First-principles data

PET-MAD-S 1.6+D3(BJ) (machine-learned potential) predicts that NaLiCl2 (P4/mmm) (remark: doubtful: the cell and its end members may not have kept one structure) has an enthalpy of mixing ΔH_mix from the Fm-3m end members NaCl and LiCl of 35.00 meV per atom.